HSE06 hybrid DFT run on B₂V in R3̄m, rhombohedral, +0.8% strain applied along the [0001] axis finished: lowest ω_opt(Γ) (< 0 if imaginary) = 287.9 cm⁻¹
DFT (PBEsol) run on Hg₂S₂Te₃Zn₃ in R3m, rhombohedral, [11̄00], [112̄0] shear strain component = +4.5% (remark: doubtful: differences from other cells or methods may come from unequal k-meshes, smearings or other settings) finished: lowest ω_opt(Γ) (< 0 if imaginary) = 17.17 cm⁻¹
CHGNet 0.3.0 (machine-learned potential) run on Cu₃Ir₄ in R3, rhombohedral, under an applied pressure of 20 GPa finished: lowest ω_opt(Γ) (< 0 if imaginary) = 28.25 cm⁻¹
HISS run on Al₂LaPt₂Sc in P3̄m1, trigonal, under an applied pressure of 12 GPa finished: lowest ω_opt(Γ) (< 0 if imaginary) = 85.89 cm⁻¹
r2SCAN meta-GGA run on ordered Cd₀.₈Hg₀.₂Te in R3m, rhombohedral finished: lowest ω_opt(Γ) (< 0 if imaginary) = 18.03 cm⁻¹, lattice thermal conductivity (κxx + κyy + κzz)/3 at 300 K = 1.991 W/(m·K), κL (⊥ c, 300 K) = 2.213 W/(m·K), orientation-averaged phonon thermal conductivity at 300 K for isotopically pure material = 2.010 W/(m·K)
SevenNet-0 (machine-learned potential) run on LiS₂Sm in R3̄m, rhombohedral, [0001], [112̄0] shear strain component = +1.12% finished: lowest ω_opt(Γ) (< 0 if imaginary) = 72.62 cm⁻¹
PET-OMat-S (machine-learned potential) run on ordered GaP₀.₅As₀.₅ in P3m1, trigonal finished: lowest ω_opt(Γ) (< 0 if imaginary) = 39.01 cm⁻¹
DFT (PBEsol) run on MgRh₅ in P6̄2m, hexagonal finished: lowest ω_opt(Γ) (< 0 if imaginary) = 135.0 cm⁻¹, phonon-induced electrical resistivity parallel to the basal plane at 300 K = 33.04 micro-ohm cm, c-axis electron-phonon resistivity at 300 K = 26.27 micro-ohm cm, electron-phonon mass enhancement parameter λ = 0.246, conduction-electron mean free path at 300 K = 4.953 nm